Simulation summary

transition-state theory on rev-vdW-DF2//r2SCAN+rVV10 (no better than guessing on published processes) predicts that the initial uptake of tricarbonyl(trimethylenemethane)ruthenium after the inhibitor thiophene (100 Pa; a layer with a one-molecule gap in each cell wherever it stays) on clean TiN(100) vs. a-SiO$_{2}$ with 4.1 OH/nm² (at 10 Pa precursor) (remark: this method missed its lab check on sticking probabilities; first steps on ideal surfaces, not a film's selectivity; one patch of a glass that a learned potential made; the limits are for a further step that takes 1 s or no time; the reference surface relaxed to a lower form; the slab has a lower form; this approach missed its lab check on selectivity) has a lower limit of log10 of the uptake rate on TiN(100) over that on SiO$_{2}$ at 150 °C of 2.6, a lower limit of log10 of the uptake rate on TiN(100) over that on SiO$_{2}$ at 250 °C of -0.4, a lower limit of log10 of the uptake rate on TiN(100) over that on SiO$_{2}$ at 350 °C of -2.2, an upper bound on log10(r_TiN(100)/r_SiO$_{2}$) at 150 °C of 7.3, an upper bound on log10(r_TiN(100)/r_SiO$_{2}$) at 250 °C of 7.9 and an upper bound on log10(r_TiN(100)/r_SiO$_{2}$) at 350 °C of 8.5.